Within optB88-vdW, NbW3S8 (C2/m, No. 12) (remark: doubtful: it includes the strain energy of another functional's geometry) is found to have a mixing enthalpy with respect to P-3m1 NbS2 and P-3m1 WS2 of -4.526 meV per atom.
Within DFT-LDA, Nb3WS8 (C2/m, No. 12) (remark: doubtful: it includes the strain energy of another functional's geometry) is found to have a mixing enthalpy with respect to P-3m1 NbS2 and P-3m1 WS2 of -3.016 meV per atom.